Relaxed structures from a DFT study of Si on Al's site next to a vacancy of O in Al2O3 (C2/m); at a 3-fold site of O

They can include metastable forms, forms that only their symmetry keeps from distorting, and reference structures, such as a clean host or a free molecule. Many lattices were held, and may come from another functional. Learned potentials proposed many of the starting structures, and made any amorphous part.

A supercell with the defect (39 Al, 59 O and 1 Si atoms, charge +1), relaxed in r2SCAN:
99
Lattice="4.5511 -7.275 5.4425 -4.5511 -7.275 -5.4425 2.7066 0 -10.9108" pbc="T T T"
Al -1.183 -7.269 -14.755
O -0.817 -7.235 -13.028
Al -1.086 -8.699 -11.886
Al -0.905 -5.83 -11.856
O 0.734 -11.625 -11.282
O 0.746 -8.711 -11.273
O 0.821 -5.822 -11.262
O 0.739 -2.934 -11.274
O -1.233 -7.243 -10.553
Al 0.596 -10.18 -9.911
Al 0.633 -7.288 -9.876
Al 0.628 -4.362 -9.884
O 2.409 -13.1 -9.582
O 2.442 -10.182 -9.589
O 2.461 -7.281 -9.579
O 2.459 -4.364 -9.582
O 2.424 -1.447 -9.584
Al 3.359 -11.648 -9.312
Al 3.397 -8.737 -9.301
Al -2.535 -7.274 -9.298
Al 3.396 -5.823 -9.3
Al 3.379 -2.898 -9.305
O 0.284 -11.649 -8.789
O 0.285 -8.738 -8.77
O 0.304 -5.821 -8.771
O 0.29 -2.903 -8.772
O 3.701 -11.697 -7.58
O 3.773 -8.751 -7.583
O -2.138 -7.27 -7.592
O 3.776 -5.817 -7.585
O 3.727 -2.865 -7.584
Al 0.669 -11.772 -7.077
Al 0.69 -8.778 -7.057
Al 0.694 -5.815 -7.056
Al 0.674 -2.849 -7.063
O 1.602 -10.274 -6.778
O 1.616 -7.296 -6.778
O 1.609 -4.325 -6.778
O 1.548 -1.283 -6.807
Al 3.442 -10.204 -6.451
Al 3.45 -7.282 -6.456
Al 3.45 -4.347 -6.464
Al -2.437 -8.729 -6.449
Al -2.439 -5.822 -6.447
O -0.605 -11.652 -5.808
O -0.606 -8.733 -5.813
O 5.292 -7.28 -5.806
O -0.606 -5.82 -5.813
O -0.603 -2.905 -5.81
O 3.317 -11.683 -5.108
O 3.31 -8.739 -5.085
O -2.597 -7.272 -5.085
O 3.307 -5.826 -5.091
O 3.295 -2.881 -5.105
Al -0.76 -10.177 -4.457
Al 5.143 -8.748 -4.478
Al -0.763 -7.277 -4.457
Al 5.132 -5.803 -4.496
Al -0.762 -4.375 -4.455
O 1.095 -13.092 -4.22
O 1.088 -1.46 -4.152
O 1.081 -10.189 -4.135
O 1.076 -7.276 -4.129
O 1.078 -4.364 -4.129
Al 2.022 -11.64 -3.851
Al 2.009 -8.732 -3.842
Al 2.011 -5.82 -3.847
Al 2.021 -2.914 -3.838
O -1.076 -11.635 -3.315
O -1.086 -8.728 -3.312
O 4.832 -7.275 -3.256
O -1.077 -5.823 -3.309
O -1.086 -2.923 -3.31
O 2.421 -11.648 -2.145
O 2.429 -8.742 -2.144
O 2.426 -5.818 -2.144
O 2.435 -2.906 -2.137
Al -0.667 -11.635 -1.609
Al -0.663 -8.732 -1.61
Si 5.251 -7.105 -1.638
Al -0.607 -5.823 -1.621
Al -0.664 -2.915 -1.605
O 0.262 -13.096 -1.328
O 0.273 -10.185 -1.318
O 0.291 -7.289 -1.325
O 0.292 -4.357 -1.321
O 0.264 -1.455 -1.325
Al 2.114 -10.189 -1.007
Al 2.12 -7.284 -1.022
Al 2.125 -4.36 -1.004
O 4 -7.282 -0.469
O 1.954 -11.644 0.362
O 1.986 -8.718 0.357
O 1.981 -5.842 0.355
O 1.962 -2.908 0.36
Al 3.8 -8.76 0.993
Al 3.788 -5.796 0.99
O 3.509 -7.274 2.096
Al 3.876 -7.277 3.825

A supercell with the defect (39 Al, 59 O and 1 Si atoms, charge +1), relaxed in HSE06:
99
Lattice="4.5511 -7.275 5.4425 -4.5511 -7.275 -5.4425 2.7066 0 -10.9108" pbc="T T T"
Al -1.186 -7.269 -14.754
O -0.823 -7.233 -13.027
Al -1.086 -8.697 -11.886
Al -0.902 -5.829 -11.855
O 0.733 -11.624 -11.284
O 0.746 -8.711 -11.275
O 0.823 -5.822 -11.264
O 0.739 -2.934 -11.276
O -1.233 -7.242 -10.552
Al 0.597 -10.18 -9.911
Al 0.635 -7.289 -9.875
Al 0.63 -4.361 -9.883
O 2.409 -13.1 -9.583
O 2.443 -10.183 -9.589
O 2.463 -7.282 -9.58
O 2.461 -4.363 -9.582
O 2.425 -1.447 -9.586
Al 3.357 -11.649 -9.311
Al 3.396 -8.737 -9.301
Al -2.537 -7.274 -9.298
Al 3.395 -5.822 -9.3
Al 3.377 -2.897 -9.305
O 0.287 -11.649 -8.79
O 0.291 -8.739 -8.77
O 0.31 -5.821 -8.772
O 0.294 -2.902 -8.773
O 3.695 -11.699 -7.578
O 3.768 -8.752 -7.582
O -2.143 -7.27 -7.592
O 3.771 -5.817 -7.584
O 3.721 -2.863 -7.583
Al 0.67 -11.775 -7.078
Al 0.692 -8.78 -7.057
Al 0.696 -5.814 -7.056
Al 0.676 -2.847 -7.063
O 1.599 -10.277 -6.777
O 1.615 -7.296 -6.777
O 1.608 -4.323 -6.777
O 1.544 -1.278 -6.807
Al 3.44 -10.205 -6.451
Al 3.449 -7.282 -6.457
Al 3.449 -4.346 -6.464
Al -2.438 -8.728 -6.449
Al -2.439 -5.823 -6.447
O -0.606 -11.653 -5.811
O -0.606 -8.734 -5.815
O 5.292 -7.28 -5.809
O -0.606 -5.82 -5.816
O -0.603 -2.904 -5.812
O 3.318 -11.684 -5.106
O 3.31 -8.74 -5.083
O -2.597 -7.272 -5.082
O 3.308 -5.826 -5.089
O 3.296 -2.88 -5.103
Al -0.759 -10.177 -4.456
Al 5.143 -8.748 -4.479
Al -0.761 -7.277 -4.457
Al 5.132 -5.803 -4.496
Al -0.761 -4.376 -4.455
O 1.097 -13.092 -4.224
O 1.089 -1.461 -4.153
O 1.083 -10.189 -4.136
O 1.077 -7.276 -4.129
O 1.079 -4.365 -4.13
Al 2.02 -11.641 -3.851
Al 2.007 -8.732 -3.842
Al 2.01 -5.82 -3.846
Al 2.019 -2.914 -3.837
O -1.071 -11.635 -3.315
O -1.08 -8.728 -3.313
O 4.834 -7.275 -3.255
O -1.072 -5.823 -3.309
O -1.081 -2.923 -3.31
O 2.416 -11.649 -2.144
O 2.424 -8.743 -2.143
O 2.421 -5.818 -2.143
O 2.432 -2.906 -2.136
Al -0.665 -11.635 -1.609
Al -0.66 -8.732 -1.61
Si 5.249 -7.105 -1.64
Al -0.602 -5.823 -1.622
Al -0.662 -2.915 -1.605
O 0.261 -13.096 -1.327
O 0.272 -10.185 -1.316
O 0.291 -7.289 -1.324
O 0.292 -4.356 -1.319
O 0.263 -1.455 -1.325
Al 2.113 -10.19 -1.007
Al 2.12 -7.284 -1.022
Al 2.125 -4.36 -1.004
O 4 -7.282 -0.476
O 1.954 -11.645 0.365
O 1.987 -8.718 0.36
O 1.982 -5.842 0.358
O 1.963 -2.908 0.363
Al 3.801 -8.761 0.994
Al 3.789 -5.795 0.99
O 3.514 -7.274 2.095
Al 3.878 -7.277 3.824

A supercell with the defect (39 Al, 59 O and 1 Si atoms, charge +1), relaxed in PBEsol:
99
Lattice="4.5511 -7.275 5.4425 -4.5511 -7.275 -5.4425 2.7066 0 -10.9108" pbc="T T T"
Al -1.18 -7.271 -14.756
O -0.809 -7.237 -13.027
Al -1.086 -8.702 -11.886
Al -0.92 -5.829 -11.857
O 0.736 -11.624 -11.273
O 0.746 -8.71 -11.266
O 0.818 -5.823 -11.255
O 0.74 -2.935 -11.268
O -1.237 -7.244 -10.559
Al 0.595 -10.18 -9.91
Al 0.63 -7.287 -9.879
Al 0.625 -4.363 -9.886
O 2.406 -13.1 -9.579
O 2.439 -10.179 -9.588
O 2.459 -7.28 -9.578
O 2.457 -4.366 -9.581
O 2.422 -1.451 -9.583
Al 3.363 -11.646 -9.312
Al 3.404 -8.735 -9.3
Al -2.531 -7.275 -9.294
Al 3.403 -5.823 -9.299
Al 3.385 -2.901 -9.305
O 0.272 -11.649 -8.786
O 0.266 -8.737 -8.773
O 0.284 -5.821 -8.774
O 0.272 -2.904 -8.775
O 3.709 -11.694 -7.579
O 3.794 -8.749 -7.58
O -2.12 -7.27 -7.589
O 3.796 -5.818 -7.582
O 3.745 -2.868 -7.582
Al 0.681 -11.776 -7.074
Al 0.684 -8.779 -7.06
Al 0.69 -5.814 -7.058
Al 0.671 -2.848 -7.064
O 1.607 -10.271 -6.777
O 1.619 -7.296 -6.781
O 1.613 -4.324 -6.78
O 1.555 -1.285 -6.806
Al 3.445 -10.201 -6.45
Al 3.452 -7.281 -6.456
Al 3.452 -4.349 -6.462
Al -2.436 -8.729 -6.449
Al -2.438 -5.822 -6.447
O -0.598 -11.652 -5.803
O -0.605 -8.732 -5.805
O 5.294 -7.28 -5.797
O -0.605 -5.82 -5.806
O -0.601 -2.906 -5.803
O 3.313 -11.681 -5.114
O 3.31 -8.737 -5.09
O -2.6 -7.272 -5.094
O 3.306 -5.826 -5.097
O 3.295 -2.884 -5.111
Al -0.762 -10.177 -4.458
Al 5.143 -8.748 -4.476
Al -0.767 -7.277 -4.457
Al 5.131 -5.804 -4.492
Al -0.766 -4.374 -4.456
O 1.095 -13.092 -4.225
O 1.076 -10.189 -4.131
O 1.07 -7.276 -4.126
O 1.072 -4.364 -4.126
O 1.085 -1.461 -4.148
Al 2.026 -11.639 -3.847
Al 2.012 -8.731 -3.841
Al 2.013 -5.82 -3.846
Al 2.026 -2.915 -3.835
O -1.096 -11.636 -3.319
O -1.108 -8.728 -3.315
O 4.825 -7.274 -3.254
O -1.101 -5.823 -3.311
O -1.109 -2.922 -3.313
O 2.439 -11.648 -2.142
O 2.45 -8.742 -2.142
O 2.447 -5.819 -2.143
O 2.455 -2.906 -2.135
Al -0.673 -11.636 -1.613
Al -0.668 -8.732 -1.612
Si 5.264 -7.099 -1.635
Al -0.613 -5.823 -1.623
Al -0.668 -2.915 -1.608
O 0.265 -13.097 -1.332
O 0.276 -10.185 -1.322
O 0.295 -7.289 -1.329
O 0.296 -4.357 -1.324
O 0.267 -1.454 -1.328
Al 2.116 -10.188 -1.007
Al 2.125 -7.284 -1.024
Al 2.13 -4.361 -1.006
O 4.008 -7.281 -0.459
O 1.986 -8.716 0.347
O 1.981 -5.842 0.344
O 1.952 -11.643 0.353
O 1.962 -2.91 0.35
Al 3.799 -8.758 0.991
Al 3.789 -5.798 0.986
O 3.492 -7.274 2.092
Al 3.869 -7.277 3.823

A supercell with the defect (39 Al, 59 O and 1 Si atoms, charge +1), relaxed in RPBE:
99
Lattice="4.5511 -7.275 5.4425 -4.5511 -7.275 -5.4425 2.7066 0 -10.9108" pbc="T T T"
Al -1.181 -7.272 -14.756
O -0.798 -7.238 -13.032
Al -1.08 -8.703 -11.89
Al -0.925 -5.83 -11.861
O 0.741 -11.624 -11.271
O 0.75 -8.71 -11.265
O 0.817 -5.822 -11.256
O 0.743 -2.936 -11.267
O -1.245 -7.244 -10.561
Al 0.591 -10.18 -9.903
Al 0.625 -7.286 -9.875
Al 0.62 -4.364 -9.883
O 2.404 -13.1 -9.574
O 2.437 -10.177 -9.584
O 2.456 -7.28 -9.573
O 2.454 -4.367 -9.577
O 2.421 -1.453 -9.58
Al 3.362 -11.645 -9.314
Al 3.406 -8.734 -9.301
Al -2.532 -7.275 -9.294
Al 3.405 -5.823 -9.3
Al 3.387 -2.902 -9.305
O 0.263 -11.65 -8.776
O 0.251 -8.736 -8.767
O 0.269 -5.821 -8.769
O 0.257 -2.905 -8.77
O 3.718 -11.695 -7.584
O 3.81 -8.748 -7.585
O -2.105 -7.27 -7.594
O 3.812 -5.818 -7.587
O 3.762 -2.869 -7.587
Al 0.696 -11.787 -7.069
Al 0.685 -8.781 -7.059
Al 0.69 -5.815 -7.058
Al 0.671 -2.847 -7.064
O 1.611 -10.272 -6.78
O 1.621 -7.297 -6.786
O 1.615 -4.324 -6.785
O 1.561 -1.285 -6.807
Al 3.45 -10.201 -6.455
Al -2.432 -8.729 -6.455
Al 3.456 -7.281 -6.46
Al -2.434 -5.822 -6.452
Al 3.457 -4.349 -6.467
O -0.589 -11.653 -5.805
O -0.601 -8.732 -5.804
O 5.299 -7.28 -5.795
O -0.601 -5.82 -5.805
O -0.597 -2.905 -5.802
O 3.304 -11.682 -5.117
O 3.306 -8.735 -5.09
O -2.605 -7.273 -5.096
O 3.302 -5.826 -5.097
O 3.29 -2.884 -5.112
Al -0.767 -10.177 -4.454
Al 5.14 -8.748 -4.472
Al -0.773 -7.277 -4.453
Al 5.128 -5.802 -4.486
Al -0.772 -4.375 -4.451
O 1.092 -13.092 -4.221
O 1.072 -10.188 -4.125
O 1.065 -7.276 -4.121
O 1.068 -4.363 -4.122
O 1.08 -1.461 -4.142
Al 2.024 -11.639 -3.848
Al 2.011 -8.731 -3.841
Al 2.011 -5.819 -3.848
Al 2.024 -2.915 -3.836
O -1.112 -11.635 -3.315
O -1.126 -8.727 -3.31
O -1.119 -5.823 -3.305
O -1.127 -2.923 -3.307
O 4.818 -7.271 -3.245
O 2.46 -5.818 -2.151
O 2.455 -11.648 -2.148
O 2.464 -8.741 -2.148
O 2.47 -2.905 -2.141
Al -0.674 -11.635 -1.613
Al -0.668 -8.731 -1.612
Si 5.273 -7.094 -1.631
Al -0.615 -5.822 -1.622
Al -0.669 -2.916 -1.608
O 0.267 -13.096 -1.339
O 0.279 -10.185 -1.328
O 0.297 -7.288 -1.334
O 0.299 -4.357 -1.33
O 0.269 -1.454 -1.334
Al 2.12 -10.188 -1.013
Al 2.13 -7.282 -1.031
Al 2.137 -4.362 -1.013
O 4.017 -7.276 -0.46
O 1.983 -8.714 0.345
O 1.978 -5.842 0.341
O 1.958 -2.912 0.347
O 1.947 -11.643 0.35
Al 3.794 -8.759 0.997
Al 3.785 -5.797 0.989
O 3.476 -7.274 2.097
Al 3.868 -7.277 3.823
